Calculated properties

When Cu2SiO3 (No. 36) is calculated with DFT-r2SCAN (remark: doubtful: it relaxed to a cell whose proportions differ from the given one's by over 8%), the electron effective mass m* is 0.74 m0.
We ran DFT-PBEsol on Bi4O7 (No. 2) and found that its electron effective mass m* is 1.33 m0.
When YAgS2 (No. 113) is calculated with DFT-PBEsol, the electron effective mass m* is 0.46 m0.
When ilmenite-type MgGeO3 is calculated with DFT-HSE06, the electron effective mass m* is 0.35 m0.
When KAsF6 (No. 12) is calculated with r2SCAN+D4, the electron effective mass m* is 0.88 m0.
When SrPdTe (No. 109) is calculated with r2SCAN+rVV10 (remark: doubtful: the gap is so narrow that the bands may be inverted), the electron effective mass m* is 0.82 m0.
We ran DFT-PBEsol on BaGeP2 (No. 122) and found that its electron effective mass m* is 0.34 m0.
When Cs2Sr4BiSbO10 (No. 12) is calculated with DFT-PBEsol, the electron effective mass m* is 0.58 m0.
We ran DFT-PBEsol on Ba5Se2S2Te (No. 71) (remark: doubtful) and found that its electron effective mass m* is 0.43 m0.
We ran DFT-r2SCAN on B8C4SeS3 (No. 5) and found that its electron effective mass m* is 0.35 m0.
When Sn4PtS10 (No. 12) is calculated with N12, the electron effective mass m* is 0.62 m0.
We ran DFT-HSE06 on Cu2CaSiTe4 (No. 42) and found that its electron effective mass m* is 0.54 m0.